Calculated properties

- Gd3Rb2TlS6 [C2/m]: DFT (PBEsol) average distance from Tl to its 6 nearest neighbors 3.240 Å, average distance from Rb to its 6 nearest neighbors 3.262 Å
- monoclinic BiTlAlAsTe4 [P2/m]: DFT (PBEsol) average distance from Tl to its 6 nearest neighbors 3.106 Å, average distance from Al to its 6 nearest neighbors 3.099 Å
- monoclinic InTlFr2I3Br [Pm]: DFT (PBEsol) average distance from Tl to its 6 nearest neighbors 3.459 Å, average distance from In to its 6 nearest neighbors 3.444 Å